Simulation summary

According to r²SCAN+U, 2H delafossite AgCoO2 has a mean onsite force constant of the silver atoms of 158 N/m, a mean onsite force constant of the cobalt atoms of 501 N/m and a mean onsite force constant of the oxygen atoms of 281 N/m.

According to r²SCAN + SOC, valence-band holes in lithium platinum oxide Li8PtO6 (R-3) (remark: The holes are so heavy that they may hop rather than move in bands, which the calculation assumes) has a Seebeck coefficient at 600 K and a carrier concentration of 1e+18 cm⁻³ of 824 uV/K, a Seebeck coefficient at 600 K and a carrier concentration of 1e+19 cm⁻³ of 625 uV/K, a Seebeck coefficient at 600 K and a carrier concentration of 1e+20 cm⁻³ of 426 uV/K and a Seebeck coefficient at 600 K and a carrier concentration of 1e+21 cm⁻³ of 225 uV/K.

According to HSE06, the strontium yttrium cobalt oxide SrYCoO4 (I4mm) has an optical dielectric constant of 4.80, a refractive index n of 2.19, a birefringence δ of 0.019, an electronic zero-frequency reflectivity R(0) of 0.139 and an electronic polarizability αe of 11.1 Å³ per formula unit.

At the r2SCAN level, the sodium calcium lanthanum hydride NaCaLaH6 (P3) (T = 300 K) shows a lattice heat conductivity of 2.1 W/m-K, a lattice thermal conductivity without isotope scattering of 2.1 W/m-K, a lattice contribution to the thermal conductivity with 100 nm grains of 1.9 W/m-K, a thermal diffusivity due to phonons of 1.2 mm²/s, a CV per unit volume of 1.74 MJ/(m³ K) and a heat-capacity-weighted anharmonic linewidth (% of frequency) of 6.5.

At the r²SCAN + SOC level, n-type conduction in Ca4PNSe (Cmcm) shows a Seebeck coefficient at 600 K and a carrier concentration of 1e+18 cm⁻³ of -484 uV/K, a Seebeck coefficient at 600 K and a carrier concentration of 1e+19 cm⁻³ of -289 uV/K and a Seebeck coefficient at 600 K and a carrier concentration of 1e+20 cm⁻³ of -119 uV/K.

At the r²SCAN+U and HSE06 level, CaVSb2O8 (Cmmm) shows a maximum polar-mode LO frequency ωLO of 858 cm^-1.

According to PBEsol + SOC, δ-U2Ti has a Drude plasma frequency of 3.3 eV, a root-mean-square Fermi velocity of 0.22 ×10⁶ m/s, an ω_log of 10 meV, a coupling-weighted RMS phonon energy of 15 meV, a λ⟨ω²⟩ of 130 meV² and a phonon energy at 50% of the integrated e-ph coupling strength λ of 9.9 meV.

At the r²SCAN + SOC level, n-type conduction in cadmium zinc oxide Cd3ZnO4 (P-43m) (remark: The undoped crystal's own electrons and holes change the coefficient by 10 μV/K or more up to 10¹⁸ per cm³ at 600 K and up to 10¹⁹ at 900 K, and the second set's often at heavier doping and lower temperature too. Those values hang on the gap, and on giving electrons and holes the same relaxation time. r2SCAN usually makes a gap too narrow. HSE06 gives these bands a gap of 1.21 eV) shows a Seebeck coefficient at 600 K and a carrier concentration of 1e+18 cm⁻³ of -128 uV/K and a Seebeck coefficient at 600 K and a carrier concentration of 1e+19 cm⁻³ of -112 uV/K.

At the r2SCAN level, hexagonal perovskite Ba5Ta4O15 (T = 600 K) shows a force from third-order IFCs as % of that from second-order IFCs at classical thermal displacements of 21, a four-phonon scattering as a percentage of all scattering of heat-carrying phonons of 14 and a Wigner coherence term as a percentage of total κL of 32.

At the r²SCAN + SOC level, BiSbS3 (Pnma) (remark: The undoped crystal's own electrons and holes change the coefficient by 10 μV/K or more up to 10¹⁸ per cm³ at 900 K, and the second set's often at heavier doping and lower temperature too. Those values hang on the gap, and on giving electrons and holes the same relaxation time. r2SCAN usually makes a gap too narrow. HSE06 gives these bands a gap of 1.39 eV) shows a number density of carriers of each sign without doping at 600 K of 6.2e+15 cm⁻³ and a number density of carriers of each sign without doping at 900 K of 3.8e+17 cm⁻³.

At the HSE06 + SOC level, valence-band holes in mercury cadmium oxide HgCdO2 (C2/m) shows a max. power factor/τ (T = 300 K) of 46 ×10¹⁰ W/(m K² s), a max. power factor/τ (T = 600 K) of 94 ×10¹⁰ W/(m K² s) and a max. power factor/τ (T = 900 K) of 120 ×10¹⁰ W/(m K² s).

According to r2SCAN, Sr3Al3TaSi2O14 (P321) has a powder SHG coefficient of 0.54 pm/V, a maximum SHG coefficient d for parallel pump and harmonic polarizations of 0.78 pm/V and a Miller's rule coefficient Δ of 0.064 pm/V.